DFT results

Crystal  Space group  Case  Method  Volume [Å³ per atom]
ZnSn  Pbca  -  PET-OMat-S (machine-learned potential)  24
AlGaIn2As4  Fmm2  -  vdW-DF  28
TiTaMo6  P4/mmm  +2% uniaxial strain along [100]  EAM (force field)  16
Li3V3S5Se  Cm  +1.5% biaxial strain in the (001) plane  PET-OMAD-S (machine-learned potential)  15